[SCAN+rVV10] Ca2Sc2O5 [P4/mmm, No. 123]: electron effective mass m* = 0.77 m_0